Simulation summary

## NaMn4O8 [R-3m]
DFT (PBEsol) results
density: 3.895 g/cm³
mean distance to the nearest neighbour: 1.947 Å
lattice constant a: 5.643 Å
lattice constant c: 17.19 Å
mean distance from the Na site to its 6 nearest neighbours: 2.473 Å

## fluorite MgF2 [Fm-3m]
DFT (PBE) results
density: 3.341 g/cm³
mean distance to the nearest neighbour: 2.158 Å
lattice constant a: 4.985 Å
shortest distance from Mg to another atom: 2.158 Å
experimental value: MgF2 (P42/mnm): density = 3.17 g/cm³ (ceramic, hot-pressed)

## CHfN5Zr5 [P3m1]
DFT (PBEsol) results
density: 8.340 g/cm³
mean distance to the nearest neighbour: 2.275 Å
lattice constant a: 3.230 Å
lattice constant c: 15.79 Å
mean distance from the Zr site to its 6 nearest neighbours: 2.284 Å

## HfS3Se3Sn2 [Cm]
r²SCAN+rVV10 results
density: 5.608 g/cm³
mean distance to the nearest neighbour: 2.597 Å
lattice constant a: 19.49 Å
lattice constant b: 3.722 Å
lattice constant c: 6.115 Å
β of the conventional cell: 90.98 °

## Al4As3N [Cmmm]
DFT (PBE) results
density: 4.423 g/cm³
mean distance to the nearest neighbour: 2.320 Å
lattice constant a: 7.221 Å
lattice constant b: 10.04 Å
lattice constant c: 3.589 Å
mean distance from the Al site to its 6 nearest neighbours: 2.552 Å

## intermetallic NbW4 [C2/m]
DFT (PBEsol) results
density: 17.20 g/cm³
mean distance to the nearest neighbour: 2.725 Å
lattice constant a: 13.09 Å
lattice constant b: 4.487 Å
lattice constant c: 2.751 Å
β of the conventional cell: 97.96 °

## half-Heusler BiCuMg, biaxially strained by +1.5% in the (110) plane
DFT (PBEsol) results
density: 7.616 g/cm³
mean distance to the nearest neighbour: 2.744 Å
shortest distance from Bi to its first shell of neighbours: 2.744 Å
longest distance from Bi to its first shell of neighbours: 2.776 Å
strain normal to the (110) plane: -1.192 %

## O4SeTi [Cmmm]
DFT (PBEsol) results
density: 4.835 g/cm³
mean distance to the nearest neighbour: 1.974 Å
lattice constant a: 6.563 Å
lattice constant b: 6.611 Å
lattice constant c: 3.021 Å
mean distance from the Se site to its 6 nearest neighbours: 2.021 Å

## Ga3N2Sb [P3m1]
DFT (PBEsol) results
density: 6.157 g/cm³
mean distance to the nearest neighbour: 2.079 Å
lattice constant a: 3.163 Å
lattice constant c: 22.35 Å
mean distance from the Sb site to its 4 nearest neighbours: 3.051 Å

## MgZr2O5 [Cmcm]
DFT (PBE) results
density: 4.330 g/cm³
mean distance to the nearest neighbour: 2.036 Å
lattice constant a: 3.998 Å
lattice constant b: 10.43 Å
lattice constant c: 10.54 Å
mean distance from the Zr site to its 6 nearest neighbours: 2.119 Å

## intermetallic AuMg [P6_3/mmc]
DFT (PBEsol) results
density: 8.976 g/cm³
mean distance to the nearest neighbour: 2.730 Å
lattice constant a: 4.190 Å
lattice constant c: 5.384 Å
mean distance from the Mg site to its 6 nearest neighbours: 2.769 Å

## Cs4HfTiCl12 [R-3m]
DFT (PBEsol) results
density: 3.631 g/cm³
mean distance to the nearest neighbour: 2.663 Å
lattice constant a: 7.263 Å
lattice constant c: 35.54 Å
mean distance from the Ti site to its 6 nearest neighbours: 2.340 Å

## antiperovskite Co3GaN
DFT (PBEsol) results
density: 8.567 g/cm³
mean distance to the nearest neighbour: 2.001 Å
lattice constant a: 3.696 Å
mean distance from the Co site to its 2 nearest neighbours: 1.848 Å

## Al6PAs3Sb2 [Pmm2]
DFT-LDA results
density: 3.808 g/cm³
mean distance to the nearest neighbour: 2.484 Å
lattice constant a: 4.089 Å
lattice constant b: 4.089 Å
lattice constant c: 17.24 Å
mean distance from the Al site to its 4 nearest neighbours: 2.501 Å

## CsI6RbTe [F-43m], +4.5% axial strain in the [001] direction
DFT (PBEsol) results
density: 4.666 g/cm³
mean distance to the nearest neighbour: 3.179 Å
shortest distance from Te to its first shell of neighbours: 2.928 Å
longest distance from Te to its first shell of neighbours: 2.945 Å
mean transverse strain: -1.228 %

## yttrium scandium gallium nitride YSc2GaN4 [I-4m2]
DFT (PBEsol) results
density: 5.383 g/cm³
mean distance to the nearest neighbour: 2.226 Å
lattice constant a: 4.567 Å
lattice constant c: 9.008 Å
mean distance from the Ga site to its 6 nearest neighbours: 2.277 Å

## barium bismuth tantalum oxide Ba2BiTaO6 [Pmm2]
rev-vdW-DF2 results
density: 7.152 g/cm³
mean distance to the nearest neighbour: 2.137 Å
lattice constant a: 4.074 Å
lattice constant b: 7.988 Å
lattice constant c: 5.427 Å
mean distance from the Ba site to its 6 nearest neighbours: 2.804 Å

## Bi2In3P [P3m1]
r2SCAN meta-GGA results
density: 6.460 g/cm³
mean distance to the nearest neighbour: 2.739 Å
lattice constant a: 4.569 Å
lattice constant c: 11.28 Å
mean distance from the Bi site to its 4 nearest neighbours: 2.875 Å

## titanium ruthenium oxide TiRuO3 [R3c]
DFT (PBE) results
density: 6.286 g/cm³
mean distance to the nearest neighbour: 1.981 Å
lattice constant a: 4.875 Å
lattice constant c: 15.17 Å
mean distance from the Ru site to its 6 nearest neighbours: 2.074 Å

## yttrium selenide Y4Se3 [R-3m]
DFT (PBEsol) results
density: 5.654 g/cm³
mean distance to the nearest neighbour: 2.823 Å
lattice constant a: 3.931 Å
lattice constant c: 39.00 Å
mean distance from the Y site to its 6 nearest neighbours: 3.029 Å

## O4SiW [P4/mmm], 5 GPa
DFT (PBEsol) results
density: 8.766 g/cm³
mean distance to the nearest neighbour: 2.016 Å
mean distance from the W site to its 4 nearest neighbours: 2.077 Å

## AlKSTe [Pmm2]
r2SCAN meta-GGA results
density: 2.913 g/cm³
mean distance to the nearest neighbour: 2.585 Å
lattice constant a: 3.896 Å
lattice constant b: 4.246 Å
lattice constant c: 7.777 Å
mean distance from the Al site to its 4 nearest neighbours: 2.473 Å

## magnesium cadmium telluride MgCd3Te4 [Cc]
DFT (PBEsol) results
density: 5.318 g/cm³
mean distance to the nearest neighbour: 2.799 Å
lattice constant a: 9.154 Å
lattice constant b: 15.86 Å
lattice constant c: 8.783 Å
β of the conventional cell: 121.3 °

## PbSi2C2Sn [P3m1]
rev-vdW-DF2 results
density: 6.656 g/cm³
mean distance to the nearest neighbour: 2.121 Å
lattice constant a: 3.155 Å
lattice constant c: 11.75 Å
mean distance from the Pb site to its first shell of neighbours: 2.812 Å

## κ-AlCCo3 [Pm-3m]
DFT (PBEsol) results
density: 7.123 g/cm³
mean distance to the nearest neighbour: 1.999 Å
lattice constant a: 3.692 Å
mean distance from the Co site to its 2 nearest neighbours: 1.846 Å

## PS2ScTe2 [C2]
PBE+D3(BJ) results
density: 4.101 g/cm³
mean distance to the nearest neighbour: 2.277 Å
lattice constant a: 8.160 Å
lattice constant b: 8.362 Å
lattice constant c: 6.061 Å
β of the conventional cell: 129.3 °

## Ba2ZrTiO6 [P4/mmm], started as Pmm2
DFT (PBE) results
density: 5.986 g/cm³
mean distance to the nearest neighbour: 2.206 Å
lattice constant a: 5.830 Å
lattice constant c: 4.160 Å
shortest distance from Ti to another atom: 1.998 Å

## Sc2MnS4Cl2 [I4/mmm]
DFT (PBE) results
density: 2.217 g/cm³
mean distance to the nearest neighbour: 2.393 Å
lattice constant a: 7.140 Å
lattice constant c: 10.11 Å
mean distance from the Mn site to its 4 nearest neighbours: 2.287 Å

## intermetallic CaPb2 [P6_3/mmc]
DFT (PBEsol) results
density: 8.157 g/cm³
mean distance to the nearest neighbour: 3.284 Å
lattice constant a: 5.435 Å
lattice constant c: 7.233 Å
mean distance from the Pb site to its 10 nearest neighbours: 3.449 Å

## scandium bismuth iron oxide ScBi2FeO6 [R3]
DFT (PBE) results
density: 7.520 g/cm³
mean distance to the nearest neighbour: 2.071 Å
lattice constant a: 5.712 Å
lattice constant c: 14.41 Å
mean distance from the Sc site to its 6 nearest neighbours: 2.140 Å

## rock-salt lead selenide [Fm-3m], +1.6% axial strain in the [110] direction
DFT (PBEsol) results
density: 8.313 g/cm³
mean distance to the nearest neighbour: 3.050 Å
shortest distance from Se to its first shell of neighbours: 3.050 Å
longest distance from Se to its first shell of neighbours: 3.062 Å
mean transverse strain: -0.515 %
experimental value: unstrained PbSe (cubic, Fm-3m): density = 8.15 g/cm³

## L11 CoPt, alternating spin-up and spin-down (10-11) planes
DFT (PBEsol) results
density: 16.26 g/cm³
mean distance to the nearest neighbour: 2.600 Å
experimental value: CoPt (P4/mmm): density = 15.5 g/cm³ (permanent magnet grade)